Computed values

[HSE06 with spin–orbit coupling] Tl2PbZrS4 [C2/c], positive charge carriers (holes): Seebeck coefficient S at T = 600 K and doping concentration 1e+18 cm⁻³ = 468 μV K⁻¹, Seebeck coefficient S at T = 600 K and doping concentration 1e+19 cm⁻³ = 274 μV K⁻¹, Seebeck coefficient S at T = 600 K and doping concentration 1e+20 cm⁻³ = 114 μV K⁻¹, Seebeck coefficient S at T = 600 K and doping concentration 1e+21 cm⁻³ = 56 μV K⁻¹
[r²SCAN with spin–orbit coupling] BiSnBS4 [P21], electron carriers: Seebeck coefficient S at T = 600 K and doping concentration 1e+18 cm⁻³ = -742 μV K⁻¹, Seebeck coefficient S at T = 600 K and doping concentration 1e+19 cm⁻³ = -543 μV K⁻¹, Seebeck coefficient S at T = 600 K and doping concentration 1e+20 cm⁻³ = -346 μV K⁻¹, Seebeck coefficient S at T = 600 K and doping concentration 1e+21 cm⁻³ = -155 μV K⁻¹
[r²SCAN with spin–orbit coupling] Y3IrO6 [R-3], positive charge carriers (holes) (remark: The holes are so heavy that they may hop rather than move in bands, which the calculation assumes): Seebeck coefficient S at T = 600 K and doping concentration 1e+18 cm⁻³ = 766 μV K⁻¹, Seebeck coefficient S at T = 600 K and doping concentration 1e+19 cm⁻³ = 568 μV K⁻¹, Seebeck coefficient S at T = 600 K and doping concentration 1e+20 cm⁻³ = 368 μV K⁻¹, Seebeck coefficient S at T = 600 K and doping concentration 1e+21 cm⁻³ = 159 μV K⁻¹
[r²SCAN with spin–orbit coupling] Ag2CdGeTe4 [I-4], electron carriers (remark: The undoped crystal's own electrons and holes change the coefficient by 10 μV/K or more up to 10¹⁸ per cm³ at 600 K and up to 10¹⁹ at 900 K, and the second set's often at heavier doping and lower temperature too. Those values hang on the gap, and on giving electrons and holes the same relaxation time. r2SCAN usually makes a gap too narrow. HSE06 gives these bands a gap of 0.61 eV): Seebeck coefficient S at T = 600 K and doping concentration 1e+18 cm⁻³ = -188 μV K⁻¹, Seebeck coefficient S at T = 600 K and doping concentration 1e+19 cm⁻³ = -216 μV K⁻¹, Seebeck coefficient S at T = 600 K and doping concentration 1e+20 cm⁻³ = -128 μV K⁻¹, Seebeck coefficient S at T = 600 K and doping concentration 1e+21 cm⁻³ = -58 μV K⁻¹